Computed values

According to DFT (r2SCAN), BaB2Se6 (space group Cmce) has an electron mass parallel to the b-axis of 1.1 m₀, an electron effective mass along the c axis of 1.1 m₀ and an electron effective mass me* along the a direction of 3.6 m₀.
At the DFT (r2SCAN) level, In2HfF6 (space group P-3m1) shows a mn* parallel to the (001) plane of 0.52 m₀ and an electron effective mass along the c axis of 1.5 m₀.
At the DFT (r2SCAN) level, marcasite-type RuAs2 shows an electron effective mass me* along the a direction of 0.52 m₀, an electron effective mass along the c axis of 0.68 m₀ and an electron mass parallel to the b-axis of 2.0 m₀.
At the r2SCAN+rVV10 level, C2H5N3OS (space group P21/c) shows an electron mass parallel to the b-axis of 2.4 m₀, an effective electron mass at 19° to the c direction of 3.4 m₀ and an electron effective mass m* along a direction tilted 19° from the reciprocal axis a* of 9.3 m₀.
According to r2SCAN+rVV10, C6H6Br2O3 (space group C2/c) has an electron mass parallel to the b-axis of 1.7 m₀, an electron effective mass along a direction 2° from [100] of 4.6 m₀ and an effective mass of electrons at an angle of 2° to the normal of the ab plane of 38 m₀.
According to DFT (r2SCAN), Ag2KPS4 (space group I-42m) has a mn* parallel to the (001) plane of 0.25 m₀ and an electron effective mass along the c axis of 0.33 m₀.
At the r2SCAN+rVV10 level, ZnRb6Cl8 (space group R-3) shows a mn* parallel to the (001) plane of 0.59 m₀ and an electron effective mass along the c axis of 0.53 m₀.
According to DFT (r2SCAN), RbTlCr2O8 (space group P-3) has a mn* parallel to the (001) plane of 1.9 m₀ and an electron effective mass along the c axis of 8.9 m₀.
According to r2SCAN+rVV10, C20H18O8 (space group P-1) has an electron effective mass me* at 4° to [01−1] of 0.61 m₀, an electron effective mass me* at 27° to [10−1] of 2.4 m₀ and an electron effective mass me* at 10° to [110] of 19 m₀.
At the r2SCAN+rVV10 level, In3Sc2YSe6 (space group C2/m) shows an electron mass parallel to the b-axis of 0.69 m₀, an electron effective mass along a direction 4° from [100] of 0.71 m₀ and an effective mass of electrons at an angle of 4° to the normal of the ab plane of 5.2 m₀.
At the DFT (r2SCAN) level, PdNd4O7 (space group P-1) shows an electron effective mass along the c axis of 0.50 m₀ and an electron effective mass me* at 4° to [1−10] of 2.8 m₀.
At the DFT (r2SCAN) level, MnY6Ge2S14 (space group P3) shows a mn* parallel to the (001) plane of 12 m₀ and an electron effective mass along the c axis of 1.3 m₀.
At the r2SCAN+rVV10 level, SnPb5Br12 (space group C2/m) shows an electron effective mass me* along the a direction of 0.34 m₀, an electron mass parallel to the b-axis of 0.34 m₀ and an effective electron mass along c* of 2.1 m₀.
At the DFT (r2SCAN) level, Ba2CaB2O6 (space group R-3m) shows a mn* parallel to the (001) plane of 0.78 m₀ and an electron effective mass along the c axis of 0.35 m₀.
According to DFT (r2SCAN), NbO2 (space group I41/a) has a mn* parallel to the (001) plane of 0.65 m₀ and an electron effective mass along the c axis of 1.6 m₀.
According to r2SCAN+rVV10, EuCa3I8 (space group R-3m) has a mn* parallel to the (001) plane of 0.62 m₀ and an electron effective mass along the c axis of 0.95 m₀.
According to r2SCAN+rVV10, C9H14N4NiS4 (space group P-1) has a me* at 5° from b of 3.9 m₀ and an electron effective mass m* along a direction tilted 15° from the reciprocal axis a* of 46 m₀.
At the r2SCAN+rVV10 level, PdO2 (space group P-3m1) shows a mn* parallel to the (001) plane of 0.75 m₀ and an electron effective mass along the c axis of 0.95 m₀.
According to DFT (r2SCAN), Rb2PbZr3O8 (space group R3m) has a mn* parallel to the (001) plane of 2.8 m₀ and an electron effective mass along the c axis of 2.3 m₀.
At the r2SCAN+rVV10 level, Er5CsS8 (space group C2/m) shows an electron mass parallel to the b-axis of 0.27 m₀, an effective mass of electrons at an angle of 26° to the normal of the ab plane of 1.3 m₀ and an electron effective mass me* at 3° to [10−1] of 2.0 m₀.
At the DFT (r2SCAN) level, Cu2Sr5N4 (space group P4/ncc) shows a mn* parallel to the (001) plane of 0.60 m₀ and an electron effective mass along the c axis of 0.92 m₀.
At the r2SCAN+rVV10 level, CdHClF2 (space group P21/m) shows an electron effective mass along a direction 2° from [100] of 0.32 m₀, an effective mass of electrons at an angle of 2° to the normal of the ab plane of 0.37 m₀ and an electron mass parallel to the b-axis of 0.38 m₀.
According to DFT (r2SCAN), Ti12Bi15CaO48 (space group P1) has an electron effective mass me* at 8° to [110] of 3.1 m₀ and an electron effective mass me* at 29° to [1−10] of 5.8 m₀.
According to r2SCAN+rVV10, CH3OSCl (space group P21/c) has an electron effective mass along a direction 3° from [100] of 0.30 m₀, an electron mass parallel to the b-axis of 3.1 m₀ and an effective mass of electrons at an angle of 3° to the normal of the ab plane of 3.6 m₀.